{"formula": "surface reaction CCHCHCHC(C)CHC* + O* ⟶ CCHC(C)CHCHCC* + OH* on the Ru(0001) slab", "xc": "optB88-vdW//rev-vdW-DF2", "remark": "the same calculation in rev-vdW-DF2 missed its lab check", "activation barrier from reactants adsorbed at infinite separation [eV]": 2.02}